First-principles data

Compound; System; Method; Remark; Initial-state gallium 1s core-electron binding energy minus its mean value in the film without defects [eV]; Ga 1s binding energy shift in the initial-state approximation, relative to the same atom without the defect [eV]
amorphous In-Ga-Zn oxide (In:Ga:Zn = 2:3:1); "Ga atom (bonded to 4 O; 3.72 Å from the defect) at interstitial H (charge -1; as a hydroxyl; nearest metals Ga at 2.3 Å, Ga at 2.3 Å, Ga at 2.7 Å, In at 2.8 Å and In at 2.9 Å)"; r2SCAN meta-GGA; "not checked against measurements; a learned potential made the glass; metals trap two of the electrons, and in HSE06 such forms are almost never as stable as charge +1; without the cell's charged background, about 0.2 eV higher per unit of positive charge; with the core hole its sign may differ"; 0.41; 0.10
amorphous Ga2O3; "Ga atom (bonded to 4 O; 3.05 Å from the defect) at an O vacancy (charge +2; the missing O was bonded to 3 Ga; nearest metals Ga at 2.1 Å, Ga at 2.1 Å, Ga at 2.2 Å, Ga at 3.1 Å and Ga at 3.1 Å)"; r2SCAN meta-GGA; "not checked against measurements; a learned potential made the glass; without the cell's charged background, about 0.2 eV higher per unit of positive charge; with the core hole its sign may differ"; -0.03; 0.12